Calculated properties

CaAlPO (space group P6$_3$mc), on the lattice of CaAlAsO | DFT-HSE06 | theoretical band gap 3.21 eV